Calculations on a Mo atom (bonded to 6 F, and to O of the surface) of intact adsorbed MoF6 on bare MgO (100) substrate (coverage 0.71 × 10¹⁴ cm⁻²) with r2SCAN+rVV10 (remark: a bond of the surface opens) yield a distance from Mo to its nearest bonded F neighbour of 1.85 Å, a distance from Mo to its farthest bonded F neighbor of 1.94 Å, an adsorbate–substrate bond distance d(Mo–O) of 1.92 Å and a vertical distance above the highest heavy atom of the adsorbate-free surface of 2.4 Å.
With RPBE on rescaled rev-vdW-DF2 geometries, we obtain for subsurface hydrogen occupying an interstitial position in Ru(10-11) (H coverage 15.1 atoms/nm² (10 per cell), most weakly bound atom at its most stable site 2.15–4.3 Å below the surface, the rest staying adsorbed) (remark: the same calculation in rev-vdW-DF2 missed its lab check on pure metals) an energy relative to the adsorbed state H* of 0.72 eV.
With ωB97M-V/SMD//B3LYP-D4, we obtain for the first transition state in the aqueous cleavage of the Ge-Ge bond of GeH-Ge at a corner of a ten-atom cage cut from germanium and capped with H, as on a (111) face (a cluster model of germanium) by HF (3 further explicit waters, etchant at 1 mol/L, dissociative path; at this point: Ge-Ge breaks and H transfer) a Wiberg bond order (WBO) of the germanium–germanium bond to the leaving group of 0.49, an IAO net charge q(Ge) of the central atom of 0.14 e and a charge of the departing Ge atom in the intrinsic atomic orbital basis of 0.31 e.
With harmonic transition-state theory on r2SCAN+rVV10//rev-vdW-DF2, we obtain for the reaction Ru(acac)2(CO)2* → Ru(acac)(CO)2* + acac* on Al-terminated RuAl(100) (acac: acetylacetonate) (remark: the same calculation in rev-vdW-DF2 missed its lab check on barriers; the barrier may be far too high, as the path may not begin at the reactant's lowest pose) a lg(k_fwd/s⁻¹) at 200 °C of 1.6, a lg(k_fwd/s⁻¹) at 300 °C of 3.6 and a lg(k_fwd/s⁻¹) at 400 °C of 5.0.
With r2SCAN+rVV10, we obtain for the band of the N-C stretch of CH3 bonded to N (mixed with the C-C stretch of CH3 bonded to C; one mode per cell) at the reacting site before the step O-Hf(NEtMe)(OH)2* + H2O → O-Hf(OH)3* + HNEtMe (earlier: Hf(NEtMe)4 binds at O-H and loses NEtMe as HNEtMe, then H2O replaces the grafted group's NEtMe with OH, releasing HNEtMe (twice)) on (101)-oriented alpha-cristobalite SiO2 with 4.9 Q3 Si-OH surface sites per nm² (lateral cell size 1.6 nm²) (remark: such values missed their lab check in r2SCAN+rVV10) a wave number (harmonic) of 992 1/cm.
With r²SCAN, we obtain for an In atom (bonded to 6 O; 3.58 Å from the defect) at an O vacancy (charge 0; the missing O was bonded to 3 In; nearest metals In at 1.8 Å, In at 1.9 Å, In at 2.2 Å, Zn at 3.4 Å and Zn at 3.5 Å) in amorphous indium zinc oxide with an atomic In:Zn ratio of 5:1 (remark: such values missed their lab check, which had only other elements; a learned potential made the glass; it may ionize in a larger cell; includes a lasting rearrangement of the glass) a ¹¹⁵In nuclear quadrupole coupling constant (C_Q) of -271 MHz and an EFG tensor asymmetry of 0.63.
With PBEsol on HSE06 geometries, we obtain for Ca on Hf's site next to a vacancy of O in monoclinic HfO2 (space group P21/c) (charge +1, spin 1/2, on the O site with 3 Hf at a mean 2.08 Å, about C1 symmetry, nucleus: O with 2 Hf at 1.98 to 2.06 Å and 1 Ca at 2.25 Å, 2.81 Å from the atom with the most spin) (remark: this charge is never the stable one) a ¹⁷O isotropic hyperfine coupling constant of -5.42 MHz, an electron–nuclear dipolar coupling constant T for ¹⁷O (A∥ = A_iso + 2T) of -11.8 MHz, a CQ(¹⁷O) of 1.77 MHz and a spin density integrated over the atom's Voronoi cell of 0.075 electrons.
With r2SCAN+rVV10//rev-vdW-DF2, we obtain for MoOCl4 adsorbed on Mo(110) precovered with 14.3 Al per nm² (1.12 nm² cell) (remark: the same calculation in rev-vdW-DF2 missed its lab check on clean surfaces; it may split as it lands) an adsorption energy E_ads (negative = bound) of -5.02 eV.
With r²SCAN, we obtain for Re_Ru in Ru2Al3 (space group I4/mmm, no. 139) (chemical potentials bounded by the elemental phases or spontaneous vacancy formation, competing compounds not considered) (remark: not checked against measurements) a solution energy of Re under Ru-rich conditions, relative to bulk Re of 1.85 eV and a solution energy of Re under Al-rich conditions, relative to bulk Re of -0.07 eV.
Calculations on a Zn atom (bonded to 4 O at 1.90 to 2.20 Å) in amorphous gallium zinc oxide with an atomic Ga:Zn ratio of 1:2 (no defects, quench #3) with r2SCAN with semicore states (remark: such values missed their lab check; a learned potential made the glass) yield a C_Q(⁶⁷Zn) of 23.0 MHz.
Calculations on the surface reaction Al(C2H5)3(a) → Al(C2H5)2(a) + C2H5(a) on Al-terminated Al3Ta(110) with Br preadsorbed at 5.7 atoms nm⁻² (simulation cell of 1.4 nm² in the surface plane) with harmonic transition-state theory on RPBE//rev-vdW-DF2 (remark: the barrier may be far too high, as the path may not begin at the reactant's lowest pose; the layer rearranges into a higher form than its reference, and a lower one may exist; any barrier to entering the layer is left out; only an estimate, as no saddle converged; may be too fast, as any rise to the separated fragments isn't counted) yield a log10 of the probability of reaction per impinging gas molecule at 300 °C, provided the layer does not block it of -10.4.
With LDA on r2SCAN+rVV10 geometries, we obtain for a free-standing (100) film of 6 cation layers cut from antipolar orthorhombic (Pbca) Hf0.5Zr0.5O2 (indexed on a 10.0 × 5.2 × 5.1 Å cell, Hf and Zr in alternate planes, with 1 HF taken up on each face per 27 Å² cell) (remark: not checked against measurements; sensitive to the arrangement of H) a magnitude of the vacuum potential step across the slab of 0.02 eV.